## BH2OC(CH3)(CHC(CH3)(O))* → acac* + BH2* on Ru(0001), acac: acetylacetonate
optB88-vdW//rev-vdW-DF2 results
remark: the same calculation in rev-vdW-DF2 missed its lab check; a lower, chelated state may have been missed
activation energy from the adsorbed reactant: 1.01 eV